Calculated properties

According to HSE06, Sb on the In site in Ni3In (Pm-3m, cubic) (on 1 of 8 sublattice sites) (remark: doubtful: it includes the strain energy of another functional's geometry) has a substitution energy of -0.66 eV.
At the DD-r2SCANH level, In on the Ga site (site 1 of 4) in Ga6P5Sb (Cm, monoclinic) (on 1 of 18 sublattice sites) shows a calculated widest gap near the Fermi level of 1.185 eV and a calculated gap between filled and empty levels of 1.185 eV.